Simulation summary

[DFT-r2SCAN] tetragonal Ag6 Cr1 O8 Si1 [I41/amd, No. 141]: free-carrier plasma frequency = 0.42 eV, vF,rms = 1.60 ×10⁵ m/s, bulk resistivity × electron mean free path = 498 ×10⁻¹⁶ Ω m², smallest intraband plasma frequency = 0.41 eV, largest intraband plasma frequency = 0.45 eV, product of bulk resistivity and mean free path (ρ0λ) along the optimal axis = 442 ×10⁻¹⁶ Ω m²
[DFT-r2SCAN] tetragonal Co5 Ge7 [I4mm, No. 107]: free-carrier plasma frequency = 2.50 eV, vF,rms = 3.42 ×10⁵ m/s, bulk resistivity × electron mean free path = 27.5 ×10⁻¹⁶ Ω m², smallest intraband plasma frequency = 1.93 eV, largest intraband plasma frequency = 2.74 eV, product of bulk resistivity and mean free path (ρ0λ) along the optimal axis = 22.7 ×10⁻¹⁶ Ω m²